Simulation summary

ScInGa2O6 (Cm) | DFT (PBEsol) | CBM effective mass 0.30 mₑ
TlPbI3 (Pm-3m), P = 6 GPa | DFT (PBE) | CBM effective mass 0.08 mₑ